Computed values

[r2SCAN ΔSCF on r2SCAN+rVV10 geometries] Si(100)-(2×1) with one NH2 and one H coadsorbed on each dimer in a non-alternating arrangement along the row, S atom (in F4S, which has no bond to the surface; bonded to 4 F) of reacted SF6 (split into F4S (with no bond to the surface) and 2 × F (on Si)), coverage 0.85 per nm² (remark: its lab check passed, but had no case like this; other products may be lower; less sure, as electrons probably drifted into a level that the hole pulls down; a charge-transfer final state, so the main line may lie higher): core-level S 2p3/2 binding energy (from the vacuum level of the adsorbate-free surface, calibrated to one measured line) = 174.31 eV